Calculated properties

Task: estimate the DD-PBE0 on HSE06 geometries result for a boron atom occupying a magnesium lattice site complexed with a lithium atom occupying a magnesium lattice site in rock-salt MgO (charge +1, spin 1/2, about Cs symmetry) (remark: HSE06, which gave the structure, may spread the hole too far).
Answer: net spin on all the B atoms 0.00 electrons, net spin on all the Li atoms 0.00 electrons, net spin on all the Mg atoms -0.01 electrons and net spin on all the O atoms 1.02 electrons